Computed values

DFT-r2SCAN predicts that an O atom (bonded to 3 In and 1 Zn; 3.26 Å from the defect) at an O vacancy holding two H (charge +2; as one H on metal and a hydroxyl; the missing O was bonded to 4 In and 1 Zn; nearest metals Zn at 2.0 Å, In at 2.3 Å, In at 2.6 Å, In at 2.7 Å and In at 2.8 Å) in amorphous In-Zn oxide (In:Zn = 5:1) (remark: such values missed their lab check; a learned potential made the glass; the sign means little, as η is near 1) has a C_Q(¹⁷O) of -1.63 MHz and a ηQ of 0.92. DFT-r2SCAN predicts that O-site N in amorphous Ga-Zn mixed oxide ([Ga]:[Zn] = 2:1) (charge +1, as N bonded to an O, with O bonded to Ga at 1.88 Å, Ga at 2.15 Å, and N bonded to Ga at 1.91 Å, Zn at 2.01 Å, Ga at 2.05 Å) (remark: a learned potential made the glass) has a length of the O–N bond of 1.541 Å, a highest defect-mode frequency in the harmonic, fixed-host approximation of 752 cm^-1, a Bader charge of that O of -0.92 e and a Bader charge of that N of -0.91 e. rev-vdW-DF2 predicts that TiCl4 adsorbed on the clean Ta(110) surface (0.81 intact molecules per nm²) has a length of the shortest adsorbate-to-surface Ti-Ta bond of 2.64 Å. DFT-r2SCAN gives an O atom (of a hydroxyl; neighbours Ga at 1.94 Å (which has 4 O), Zn at 2.19 Å (5 O), Zn at 2.31 Å (4 O); H at 0.973 Å; 0.97 Å from the defect) at interstitial H (charge +1; as a hydroxyl; nearest metals Zn at 2.4 Å, Ga at 2.5 Å, In at 2.7 Å, Zn at 2.8 Å and Ga at 3.1 Å) in a-In–Ga–Zn–O with cation ratio In:Ga:Zn = 2:1:1 (remark: not checked against measurements; a learned potential made the glass; without the cell's charged background, about 0.2 eV higher per unit of positive charge; with the core hole its sign may differ) an O 1s XPS binding energy shift (initial-state approximation) referenced to the mean of all O sites in the defect-free film of 1.16 eV and an initial-state O 1s core-level binding energy shift relative to the same atom in the defect-free structure of 1.24 eV. PBE0-D3(BJ)//ωB97X-D3(BJ) gives gaseous MoCl(OMe) (name: chloro(methoxo)molybdenum) (remark: not checked against measurements) a vertical ionization energy of 7.90 eV, an AIE of 7.41 eV, a vertical EA of 0.71 eV, an electron affinity (adiabatic) of 1.45 eV and a vertical detachment energy of the anion of 2.01 eV. DFT-r2SCAN gives Y2Ni3Si5 (space group #72) (relaxed using the r2SCAN functional, c the shortest axis and b the longest) an a-axis ρ₀λ figure of merit in the constant-mean-free-path approximation of 35.7 ×10⁻¹⁶ Ω m², a ρλ along the b axis at constant λ of 22.0 ×10⁻¹⁶ Ω m², a resistivity–mean free path product for transport along c, constant-λ approximation of 19.3 ×10⁻¹⁶ Ω m² and a ρλ product (constant mean free path, from the direction-averaged conductivity) of 23.9 ×10⁻¹⁶ Ω m². optB88-vdW//rev-vdW-DF2 gives the reaction Al(CH3CH(CH3)O)I* → Al(CH3CH(CH3)O)* + I* on Al-terminated γ-TiAl(110) (remark: the same calculation in rev-vdW-DF2 missed its lab check; the top lies below the separated reactants or products) a reaction barrier measured from the adsorbed reactant of 0.68 eV. HSE06 on r²SCAN+rVV10 geometries predicts that La-doped wurtzite GaN with La on 16.7% of cation sites (biaxially strained (0%) (0001) film, single Ga40La8N48 SQS, coherent polarization reversal through the layered hexagonal phase) (remark: not checked against measurements) has a switching barrier Eb of 444.4 meV per formula unit. r²SCAN on r²SCAN+rVV10 geometries predicts that a Si atom (bonded to 3 C and N) of intact adsorbed SiMe3(NMe2) on Si(100)-(2×1), with one F on each dimer atom (coverage 0.85 per nm²) has a net Bader charge of the silicon atom in the ground state of 2.83 e, a q_Bader(Si) with the core hole (hole charge included) of 1.94 e and a Bader electrons gained by the adsorbate upon core-hole creation (overestimates the charge transfer) of 0.14. HISS gives Re(Ga) in GaN (total magnetization (μB): 2 for q = +2, 1 for q = +1) a total mass-weighted distortion ΔQ (+2/+1) of 1.96 amu^½ Å and a max. atomic displacement, +2/+1 of 0.11 Å. PBE0-D3(BJ)//ωB97X-D3(BJ) gives gaseous Mn(CO)4⁻ (triplet, anion of: tetracarbonylmanganese) (remark: the singlet is spin-contaminated, so the true gap is probably about twice this) a singlet–triplet electronic energy gap (ES − ET) of 0.19 eV. PBE0-D3(BJ)/SMD//B3LYP-D4 predicts that the bond-cleaving attack of water, assisted by F⁻, on the Si–N bond of the Si3N4 cluster model SiF3-N(SiH3)2 in the aqueous phase (1 M etchant plus 3 more explicit water molecules, associative channel, second alternative to the lowest channel identified) (remark: this method missed its lab check; rough, as a constrained structure stands in for a saddle; ωB97M-V's Si-N barriers are far below those from measured etch rates) has an effective activation Gibbs energy at 25 °C (maximum rise above the lowest preceding minimum, reactants included) of 67.2 kJ mol⁻¹. transition-state theory on optB88-vdW//r²SCAN+rVV10 predicts that the reaction O-[C5H15N2Si]* + MoO2Cl2 → O-MoOCl2(O[C5H15N2Si])* at a full inhibitor layer of tris(dimethylamino)(methyl)silane (bound by SiMe(NMe2)3 + H* → SiC5H15N2* + C2H7N; 1.4 per nm²) on amorphous SiO2 with 4.1 OH/nm² (1.45 nm² supercell, gas pressure 10 Pa) (remark: not checked against measurements; a higher saddle may lie on the way; an unconfirmed saddle; one patch of a glass that a learned potential made; other bonds change too; the slab has a lower form; with estimated vibrations) has a log10 of the rate constant from the adsorbed state in s⁻¹ at 400 °C of 8.2. DD-r²SCAN gives H(i) in polar orthorhombic HfO2 (space group #29) (ground-state configuration in each charge state) (remark: not checked against measurements) a relaxation volume for q = +1, EF at the VBM of 1.6 Å^3, a relaxation volume ΔV_rel of the +1 charge state, Fermi energy at the conduction band edge of 3.4 Å^3, a strain derivative of the defect formation energy, dE_f/dε, for biaxial tension in the (001) plane, q = +1, EF at the VBM of -26 meV/% and a formation energy change per unit tensile strain under [100] uniaxial stress, q = +1, EF at the valence band maximum of -32 meV/%. harmonic transition-state theory on optB88-vdW//rev-vdW-DF2 predicts that CH3C(CH3)OH* → CH3C(CH3)O* + H* on W(110) (remark: the same calculation in rev-vdW-DF2 missed its lab check on barriers) has a log10 of the rate constant of the forward reaction in s⁻¹ at 200 °C of 8.1, a log10 of the rate constant of the forward reaction in s⁻¹ at 300 °C of 9.0, a log10 of the rate constant of the forward reaction in s⁻¹ at 400 °C of 9.6 and a common logarithm of the rate constant of the back reaction in s⁻¹ per site, at 300 °C and unit coverages of -3.7. a collision-limit estimate on PBE0-D3(BJ) gives the gas-phase reaction Ni(C5Me5)2 → Ni(C5Me5) + C5Me5 (remark: not checked against measurements; a ground state's spin is unsure) an upper-limit estimate of log10(k∞ / s⁻¹) at T = 200 °C of -16.9, an upper-limit estimate of log10(k∞ / s⁻¹) at T = 300 °C of -10.1 and an upper-limit estimate of log10(k∞ / s⁻¹) at T = 400 °C of -5.3. r²SCAN+rVV10 gives one K atom on free-standing monolayer 1H-WS2 with two neighbouring S vacancies in the upper face (at the transition state for passing through) an E_def(sheet) of 7.07 eV. HSE06 on r²SCAN geometries gives a Zn atom (bonded to 4 O; to 5 O without the defect; 2.28 Å from the defect) at an O vacancy (charge +2; the missing O was bonded to 2 In and 2 Zn; nearest metals In at 2.0 Å, Zn at 2.3 Å, Zn at 2.3 Å, In at 3.0 Å and Zn at 3.4 Å) in a-In–Ga–Zn–O with cation ratio In:Ga:Zn = 3:1:1 (remark: such values missed their lab check; a learned potential made the glass; includes a lasting rearrangement of the glass) a C_Q(⁶⁷Zn) of 21.6 MHz. r²SCAN+rVV10 gives La-doped wurtzite Al0.67Sc0.33N with La on 12.5% of cation sites (relaxed lattice parameters and positions (zero stress), one Al26Sc16La6N48 SQS, no configurational averaging) (remark: not checked against measurements) a unit-cell parameter a of 3.372 Å and a c-axis lattice parameter of 5.137 Å. harmonic transition-state theory on r²SCAN+rVV10//rev-vdW-DF2 predicts that W(CH3)5(a) → W(CH3)4(a) + CH3(a) at the Si-terminated WSi2(112) surface, tetragonal polymorph (remark: the same calculation in rev-vdW-DF2 missed its lab check on barriers; further bonds break past the saddle) has a log10 of the rate constant of the forward reaction in s⁻¹ at 200 °C of 13.0, a log10 of the rate constant of the forward reaction in s⁻¹ at 300 °C of 13.1, a log10 of the rate constant of the forward reaction in s⁻¹ at 400 °C of 13.1 and a common logarithm of the rate constant of the back reaction in s⁻¹ per site, at 300 °C and unit coverages of -8.5. r²SCAN molecular dynamics predicts that one impact of a neutral 25 eV Ar atom on Mo(110), with half a layer of O in threefold hollows (2×1) (incident along the normal, on a line that passes 0.72 Å from O 1.1 Å above the top and 0.97 Å from Mo 0.1 Å below the top, slab at 0 K, at the moment of the greatest force on the projectile) (remark: one trajectory, not a mean) has a force on the incident particle of 25.8 eV/Å, an internuclear distance between the projectile and the closest Mo atom of 1.80 Å, a signed depth of the projectile from the uppermost host atom (positive downward) of -1.48 Å and a projectile kinetic energy of 1.66 eV. PBE0-D3(BJ)//ωB97X-D3(BJ) predicts that the gas-phase dissociative ionization e⁻ + Sb(NMe2)2 → Sb(NMe2) + NMe2⁺ + 2 e⁻ (remark: not checked against measurements; a ground state's spin is unsure; the ion is taken intact, though it has a lower isomer) has a 0 K thermochemical threshold energy of 10.68 eV. rev-vdW-DF2 predicts that surface-bound NH on the Ni-terminated (100) plane of delta-phase Ni2Si (unit-cell axes b < a < c) (supercell area of 1.05 nm²) (remark: not checked against measurements; the surface itself rearranges; lies above a mixture of thinner and denser layers in rev-vdW-DF2) has an integral formation energy per adsorbate at 9.6 nm⁻², NH3(g)/H2(g) references of 0.38 eV. DD-PBE0 on HSE06 geometries gives O(i)–O(i) in monoclinic ZrO2 (charge +1, spin 1/2, about C1 symmetry, nucleus: O with 1 O at 1.36 Å and 3 Zr at 2.22 to 2.83 Å, part of the defect and with the most spin) (remark: the sign means little, as η is near 1) an electric quadrupole interaction constant eQV_zz/h of O-17 of 14.0 MHz. a mean-field microkinetic model on r²SCAN+rVV10//rev-vdW-DF2 (worse than guessing on published processes) gives thermal atomic layer deposition of rhodium on Rh(111) by sequential exposure to CpRh(CO)2, HI and H2 (doses: 10 Pa for 2 s then 100 Pa for 10 s then 100 Pa for 10 s, with 5 s purges) (remark: this model missed its lab check; the model has no sink for the precursor's carbon, so any that stays limits growth; the slab's lower magnetic state isn't used; no growth of Rh; that may be false, as this functional puts deposition too far uphill) a net Rh atom uptake per ALD cycle at 100 °C of 0.021 atoms/nm² and a net Rh atom uptake per ALD cycle at 200 °C of 0.12 atoms/nm². DFT-PBEsol predicts that polar orthorhombic Hf0.5Zr0.5O2 whose cation sites are 3.12% Gd and 3.12% Sc, with 1.56% of the O sites vacant to compensate (relaxed lattice parameters and positions (zero stress), one Hf15Zr15GdScO63 SQS, no configurational averaging) has a mean static relative permittivity at constant strain of 24.8, a static dielectric constant along the long a axis at fixed strain of 21.4, a strain-clamped static dielectric constant εbb of 26.3 and an ε33^S (static, polar axis c) of 26.6. a collision-limit estimate on r²SCAN-D4//PBE0-D3(BJ) gives the gas-phase reaction Sn(NMe2)(OH)3 → Sn(NMe2)(OH)2 + OH (remark: not checked against measurements) an upper-limit estimate of log10(k∞ / s⁻¹) at T = 200 °C of -17.4, an upper-limit estimate of log10(k∞ / s⁻¹) at T = 300 °C of -11.2 and an upper-limit estimate of log10(k∞ / s⁻¹) at T = 400 °C of -6.8. r²SCAN + spin-orbit coupling + Boltzmann transport with a constant relaxation time gives cubic Laves phase CaPd2 (geometry optimized at the r²SCAN level) (remark: the same calculation in r2SCAN missed its lab check on Hall coefficients for a constant mean free path) a normal Hall coefficient at 295 K (low field, negative for n-type conduction) of -0.414 ×10⁻¹⁰ m³/C. HISS gives a silicon dangling bond back-bonded to one silicon and two germanium atoms near the interface of HfO2/SiO2 on Si0.75Ge0.25(001) biaxially strained to match silicon (0.6 Å into the Si0.75Ge0.25 from interface 4, the lower (001) face of Si0.75Ge0.25 against SiO2, total charge 0, reaction: Si-H + NH3 → Si-NH2 + H2) (remark: one path at one site in one model; the bonds that change differ from those named; an end point may not be fully relaxed; the path dips below its end; not checked against measurements) a FS energy vs. lone neutral passivated center and NH3(g) of 0.92 eV. PBE0-D3(BJ)/SMD//B3LYP-D4 with no outer waters gives the reaction of [Ga(HO2)(H2O)5]²⁺ with HO2⁻ in water to give [Ga(HO2)2(H2O)4]⁺ and H2O (ligand, in any protonation state: peroxide) (remark: the same calculation in ωB97M-V/SMD missed its lab check; the method's mean absolute error on like measurements is 8.8 log units) a base-10 logarithm of the binding constant K at 25 °C of 17.3. r²SCAN+rVV10 predicts that a 5-layer stack of WS2 in AbA BcB AbA BaB CbC stacking (stacking order: bottom → top, anions: uppercase) (remark: not checked against measurements) has an E_CBM(0.53 Γ→K) − E_vac (top side) of -4.014 eV, a projected weight of the lowest-energy conduction band state on layer 1 from the bottom of 4 %, a projected weight of the lowest-energy conduction band state on layer 2 from the bottom of 13 %, a projected weight of the lowest-energy conduction band state on layer 3 from the bottom of 34 %, a projected weight of the lowest-energy conduction band state on layer 4 from the bottom of 33 % and a projected weight of the lowest-energy conduction band state on layer 5 from the bottom of 16 %. ωB97M-V//ωB97X-D3(BJ) predicts that the gas-phase ion-pair formation e⁻ + SnCl2(OMe2) → SnCl2⁻ + Me2O⁺ + e⁻ (remark: not checked against measurements) has a 0 K thermochemical threshold energy of 8.89 eV.